DFT results

AlCo2Rh2Ti2Zn [P-4m2], P-4m2-ordered, unlike-pair fraction 33% | SevenNet-l3i5 (machine-learned potential) | E − E(P-4m2 order, 100% unlike pairs) 85.09 meV per atom
PtZn7 [Fm-3m], under biaxial strain of +1.5% in the (110) plane | r²SCAN (remark: doubtful: the k-mesh, or the interpolation on it, may be too coarse) | strain energy 3.334 meV per atom | average in-plane stress (tensile positive) 2.767 GPa
Al4Cu2Nb3 [C2/m] | GGA-PBEsol | average volume per atom 15.2 Å³/atom
MgMn3Se2Te2 [P3m1] | GGA-PBEsol | average volume per atom 28.1 Å³/atom
Al3B5N5Sb3 [P3m1] | SCAN+rVV10 | average volume per atom 12.1 Å³/atom
Sn2Ge7Si [Cm] | PET-OMAD-S (machine-learned potential) | Hill-averaged shear modulus GH 31.70 GPa | Young's modulus E in the Hill approximation 80.64 GPa | Voigt-Reuss-Hill Poisson ratio ν_VRH 0.272 | hardness (Vickers, empirical estimate) 4.787 GPa | longitudinal wave velocity of the polycrystalline aggregate 4.400 km/s | transverse elastic wave velocity in the polycrystal 2.463 km/s
Au5Mg3PdZn3 [Imm2], +1.5% [100] uniaxial strain, lateral dimensions fixed | HSEsol | calculated Eg 0.00 eV
Au2SrZn2 [P4/nmm] | GGA-PBEsol | lowest q = 0 optical phonon frequency ν_opt (minus sign if imaginary) 23.34 1/cm
ordered Cd0.6Hg0.4S0.6Te0.4 [I-4m2] | r²SCAN (remark: doubtful: the gap is so narrow that the bands may be inverted) | hole effective mass (harmonic mean over directions) 0.108 m0
HgPbSe2 [P-3m1] | SCAN (remark: doubtful: it includes the strain energy of another functional's geometry) | ΔEf -0.25 eV per atom
AlBN2 [P-4m2], under biaxial strain of -3% in the (110) plane | PET-OMat-S (machine-learned potential) | average volume per atom 7.8 Å³/atom
BaP10Si7 [P1], under biaxial strain of +1.6% in the (001) plane | PBE0 | calculated lowest direct band-gap energy E_dir 2.172 eV
ordered InSb2O4Br0.5Cl0.5 [I4/mmm] | TASK | hole effective mass (harmonic mean over directions) 0.733 m0
CrGaBr2F [P4/mmm], spins alternating (110) planes | r²SCAN | magnetic moment per atom 0.00 μB per atom
AgGaHg2Te4 [I-4] | GGA-PBEsol | lowest q = 0 optical phonon frequency ν_opt (minus sign if imaginary) 24.17 1/cm
Co2Ga2Yb [I4/mmm], -3% biaxial strain in (001), no Poisson relaxation | MN12-SX | electronic density of states near the Fermi level (within about 0.2 eV) 0.490 states/eV per atom
Pt4Sr5 [C2/m] | MACE-MPA-0 (machine-learned potential) | Hill-averaged shear modulus GH 18.91 GPa | Young's modulus E in the Hill approximation 48.53 GPa | Voigt-Reuss-Hill Poisson ratio ν_VRH 0.284 | longitudinal wave velocity of the polycrystalline aggregate 2.890 km/s | transverse elastic wave velocity in the polycrystal 1.588 km/s | Debye temperature ΘD from the average sound velocity 169.6 K
HfMn2O9Sr3 [P-3m1] | PBEsol+U | magnetic moment per atom 0.00 μB per atom
AuRhGeS4 [Imma], -1.5% biaxial strain in the (100) plane | HSE | calculated Eg 1.35 eV
LaTaO4 [P-4m2] | r²SCAN | calculated lowest direct band-gap energy E_dir 3.055 eV
HfPd [P4/nmm], +1.5% biaxial strain in the (110) plane | optB88-vdW | electronic density of states near the Fermi level (within about 0.2 eV) 0.869 states/eV per atom
C2Cr2N3Ti3 [I4mm], external pressure of 12 GPa | vdW-DF2 (remark: doubtful) | average volume per atom 9.5 Å³/atom
LaO4Rb2Y [P2/m] | GGA-PBEsol | ΔEf -2.74 eV per atom
CaLaN [P4/nmm], in the BaLaN lattice | r²SCAN | mean nearest-neighbour (NN) spacing 2.986 Å | mean Ca-site bond distance (CN = 9) 4.063 Å